First-principles data

| Formula | Symmetry | System | Method | Remark | Result |
|---|---|---|---|---|---|
| half-Heusler LiInSn | - | In_Sn–Sn_In double antisite, charge: 0 | DFT-r2SCAN | - | close anti-site pair energy 0.22 eV |
| 4H-BaSrMn2O6(10-12) surface | - | half a layer of O termination above Mn, from the bulk band edges | DFT-HSE06 | - | E_vac − E_VBM 6.9 eV |
| 2H β-GaSe | - | Ga-site vacancy | DFT-HSE06 | further charges may be stable | acceptor level (-/0) above Ev 0.06 eV; acceptor level (-/0) below Ec 1.82 eV; transition level (3-/-) above Ev 1.86 eV; transition level (3-/-) below Ec 0.02 eV |
| Nb3Te0.75Rh0.25 | #223 | random mixed crystal | DFT-r2SCAN | - | formation energy per atom -0.2 eV per atom |
| lanthanum ruthenium boride LaRu4B4 | #86 | neutral La-site vacancy, La-rich conditions | DFT-r2SCAN | - | unrelaxed formation energy E_f 5.72 eV; variation of the total magnetic moment 0.0 μ_B |
| barium lanthanum boride Ba2LaB18 | #123 | (100)-oriented surface, Ba2La termination above 3 B | DFT-r2SCAN | - | work function Φ 1.7 eV |
| strontium rhodium fluoride SrRh2F11 | #140 | (110)-oriented surface, F (out of Rh2F4) termination above RhF4, from the bulk band edges | DFT-r2SCAN | - | EA 7.3 eV |
| Si2N2O | Cmc21 | S migration by the interstitial mechanism, orthorhombic, charge -2 | DFT-HSE06 | - | migration energy along [0 0 1] 0.95 eV |
| zinc telluride ZnTe | #216 | Cl on the Te site neighboring a Te-site vacancy | DFT-r2SCAN | the host may rearrange around Cl_Te–v_Te(+1) | transition level (+/3+) above Ev 0.28 eV |
| Zr3AlC2 MAX phase | P63/mmc | (0001) surface, ending in Al over Zr and, on the other side, ending in Zr over C | DFT-r2SCAN | - | average surface formation energy 1.91 J m-2; mean tensile surface stress τ (in-plane average) 1.6 N/m |
| calcium niobium molybdenum oxide Ca2NbMoO6 | #12 | (11-1)-oriented surface, CaO termination above CaO, from the bulk band edges | DFT-HSE06 | - | E_vac − E_VBM 2.9 eV |
| ordered Mg0.8Cd0.2S(100) surface | #119 | Mg4CdS5 termination above Mg4CdS5, from the bulk band edges | DFT-HSE06 | - | E_vac − E_VBM 7.0 eV |